Calculated properties

GeBiSbS4, sheet, +1% biaxial strain in its plane by r2SCAN+rVV10 => theoretical band gap 0.84 eV
In₄Te₂SeS (#156) by HSE06@PBE => theoretical band gap 0.74 eV
SiC (#8), +1.6% uniaxial strain along [010] by PBE => theoretical band gap 0.00 eV [measured: unstrained SiC (phase not stated): band gap 2.86 eV (298 K, one of two polymorphs)]
SrSc₂HfO₆ (strontium scandium hafnium oxide) (#44), +1.5% biaxial strain in the (001) plane by HSEsol => theoretical band gap 5.48 eV